Simulation summary

According to PBE0-D3(BJ)//ωB97X-D3(BJ), the gas-phase reaction between GeCl4 and SiCl3 yielding GeCl3 and SiCl4 by abstraction (remark: the same calculation in ωB97M-V missed its lab check on activation energies) has an enthalpic barrier at 298 K from infinitely separated reactants along the doublet reaction path of 11.6 kJ mol⁻¹.
According to ωB97M(2)//PBE0-D3(BJ), the gas-phase reaction Ga(OEt) → GaH + MeCHO (remark: not checked against measurements; the saddle lies below the separated products) has a ΔH‡_298K for a single step of 169.1 kJ mol⁻¹.
According to CCSD(T)//PBE0-D3(BJ), the gas-phase reaction Y(OEt)3 + NH3 → Y(NH2)(OEt)2 + EtOH (remark: not checked against measurements; the saddle lies below the separated products; the reactants first form a complex; the barrier from the reactants' complex may be much higher) has an apparent enthalpy barrier of the single step at 298 K, relative to infinitely separated reactants of -30.1 kJ mol⁻¹.
At the PBE0-D3(BJ) level, the gas-phase reaction SbMe3 + H2O → SbMe2(OH) + CH4 (remark: not checked against measurements; the barrier from the reactants' complex may be much higher) shows an apparent enthalpy barrier of the single step at 298 K, relative to infinitely separated reactants of 166.7 kJ mol⁻¹ and a S(TS) − ΣS(separated reactants) at 298 K and 1 bar, one step of -143 J/(mol K).
At the ωB97M-V//PBE0-D3(BJ) level, the gas-phase reaction WHF3 → WF2 + HF (remark: not checked against measurements) shows a ΔH‡_298K for a single step of 277.3 kJ mol⁻¹, an activation Gibbs energy ΔG‡ at 298 K and 1 bar for a single step of 276 kJ mol⁻¹, an activation Gibbs energy ΔG‡ at 500 K and 1 bar for a single step of 276 kJ mol⁻¹ and an activation Gibbs energy ΔG‡ at 700 K and 1 bar for a single step of 276 kJ mol⁻¹.
According to PBE0-D3(BJ)//ωB97X-D3(BJ), the exchange reaction SiF4(g) + Al(C2H5)3(g) → SiF3CH2CH3(g) + Al(C2H5)2F(g) (remark: not checked against measurements) has an activation enthalpy at 298 K relative to the separated reactants on the singlet surface of 25.8 kJ mol⁻¹.
At the ωB97M-V//PBE0-D3(BJ) level, the gas-phase reaction Y(NEtMe)3 + NH3 → Y(NH2)(NEtMe)2 + HNEtMe (remark: not checked against measurements; the saddle lies below the separated products; the reactants first form a complex; the barrier from the reactants' complex may be much higher) shows an apparent enthalpy barrier of the single step at 298 K, relative to infinitely separated reactants of -59.7 kJ mol⁻¹, a one-step free-energy barrier at T = 298 K and p = 1 bar, measured from the isolated reactants of -16 kJ mol⁻¹, a one-step free-energy barrier at T = 500 K and p = 1 bar, measured from the isolated reactants of 14 kJ mol⁻¹ and a one-step free-energy barrier at T = 700 K and p = 1 bar, measured from the isolated reactants of 43 kJ mol⁻¹.
According to CCSD(T)//PBE0-D3(BJ), the gas-phase reaction Ru(dmpd)2 → Ru(CH3C(CH2)CHC(CH2)CH2) + Hdmpd (Hdmpd: 2,4-dimethyl-1,3-pentadiene, dmpd: 2,4-dimethylpentadienyl) (remark: the same calculation in ωB97M-V missed its lab check on main-group barriers; the saddle lies below the separated products) has an activation enthalpy ΔH‡ at 298 K, one step of 268.7 kJ mol⁻¹.
According to ωB97M-V//PBE0-D3(BJ), the gas-phase reaction Sc(Me-amd)3 → Sc(CH3NC(CH3)NCH2)(Me-amd) + HMe-amd (HMe-amd: N,N'-dimethylacetamidine, Me-amd: N,N'-dimethylacetamidinate) (remark: this method missed its lab check on main-group barriers; the saddle lies below the separated products; a bond opens before this saddle, over an unknown barrier) has an activation enthalpy ΔH‡ at 298 K, one step of 212.3 kJ mol⁻¹.
According to r2SCAN-D4//PBE0-D3(BJ), the gas-phase reaction Cu(NEt2) → CuH + EtN=CHMe (remark: not checked against measurements) has a ΔH‡_298K for a single step of 134.9 kJ mol⁻¹.
At the ωB97M(2)//PBE0-D3(BJ) level, the gas-phase reaction VMe4 + H2O → VMe3(OH) + CH4 (remark: not checked against measurements; the barrier from the reactants' complex may be much higher) shows an apparent enthalpy barrier of the single step at 298 K, relative to infinitely separated reactants of 23.6 kJ mol⁻¹.
According to CCSD(T)//ωB97X-D3(BJ), the insertion reaction GeH4 + SiCl2 → GeH3SiHCl2 in the gas phase (remark: the same calculation in ωB97M-V missed its lab check on activation energies; its basis overbinds saddles with such heavy atoms, so the barrier is probably too low) has an activation enthalpy at 298 K relative to the separated reactants on the singlet surface of 86.7 kJ mol⁻¹.
According to PW6B95-D3(BJ)//ωB97X-D3(BJ), the gas-phase oxidative addition W(CO)5 + CH3CH2I → W(C2H5)I(CO)5 (remark: the same calculation in ωB97M-V missed its lab check on activation energies; backside and radical paths weren't searched) has an activation enthalpy at 298 K relative to the separated reactants on the singlet surface of 34.2 kJ mol⁻¹.
At the ωB97M-V//ωB97X-D3(BJ) level, the gas-phase abstraction SiHCl3 + SiH3 → SiHCl2 + SiH3Cl (remark: this method missed its lab check on activation energies) shows an enthalpic barrier at 298 K from infinitely separated reactants along the doublet reaction path of 77.0 kJ mol⁻¹.
According to optB88-vdW//PBE0-D3(BJ), the gas-phase reaction AlH(CH3)F → Al(CH3) + HF (remark: the same calculation in ωB97M-V missed its lab check on main-group barriers) has an activation enthalpy ΔH‡ at 298 K, one step of 300.3 kJ mol⁻¹.
According to ωB97M(2)//PBE0-D3(BJ), the gas-phase reaction MgEt2 + H2O → MgEt(OH) + C2H6 (remark: not checked against measurements; the reactants first form a complex; the barrier from the reactants' complex may be much higher) has an apparent enthalpy barrier of the single step at 298 K, relative to infinitely separated reactants of -32.5 kJ mol⁻¹.
At the PBE0-D3(BJ)//ωB97X-D3(BJ) level, the gas-phase silylation Ru(EtCp)(dmpd) + SiH4 → Ru(SiH3)(dmpd) + EtCpH (EtCpH: 1-ethylcyclopentadiene, dmpd: 2,4-dimethylpentadienyl) (remark: not checked against measurements; the saddle lies below the separated products; part of the path wasn't followed, so the barrier may be higher) shows an activation enthalpy at 298 K relative to the separated reactants on the singlet surface of 119.5 kJ mol⁻¹.
According to r2SCAN-D4//PBE0-D3(BJ), the gas-phase reaction SbH2(iPr) → SbH + C3H8 (remark: not checked against measurements; the products need a change of spin) has a ΔH‡_298K for a single step of 162.4 kJ mol⁻¹.
At the RPBE//PBE0-D3(BJ) level, the gas-phase reaction Al(CH3CH(CH3)O)I2 → AlHI2 + CH3C(CH3)O (remark: the same calculation in ωB97M-V missed its lab check on main-group barriers; the saddle lies below the separated products) shows an activation enthalpy ΔH‡ at 298 K, one step of 108.9 kJ mol⁻¹.
At the optB88-vdW//PBE0-D3(BJ) level, the gas-phase reaction cyclo[C(CH2CH3)CH2CH2CH2CH] → cyclo[C(CH2CH3)CHCH2CHCH] + H2 (remark: the same calculation in ωB97M-V missed its lab check on main-group barriers) shows an activation enthalpy ΔH‡ at 298 K, one step of 214.5 kJ mol⁻¹.
At the r2SCAN-D4//ωB97X-D3(BJ) level, the exchange reaction B(CH3)3(g) + Si2H6(g) → BH(CH3)2(g) + CH3SiH2SiH3(g) (remark: not checked against measurements) shows an activation enthalpy at 298 K relative to the separated reactants on the singlet surface of 102.2 kJ mol⁻¹.
According to r2SCAN-D4//PBE0-D3(BJ), the gas-phase reaction Rh(C5Me5)(cod) + H2 → RhH(cod) + C5Me5H (cod: 1,5-cyclooctadiene) (remark: not checked against measurements; the saddle lies below the separated products; oxidative addition wasn't searched) has an apparent enthalpy barrier of the single step at 298 K, relative to infinitely separated reactants of 152.7 kJ mol⁻¹.
According to r2SCAN-D4//ωB97X-D3(BJ), the exchange reaction Si(OCH3)4(g) + AlH3(g) → SiH(OCH3)3(g) + AlH2(CH3O)(g) (remark: not checked against measurements; the saddle lies below the separated products) has an activation enthalpy at 298 K relative to the separated reactants on the singlet surface of -38.5 kJ mol⁻¹.
According to r2SCAN-D4//ωB97X-D3(BJ), the exchange reaction MoO2Br2(g) + SiH2I2(g) → MoO2BrI(g) + SiH2BrI(g) (remark: not checked against measurements) has an activation enthalpy at 298 K relative to the separated reactants on the singlet surface of 96.1 kJ mol⁻¹.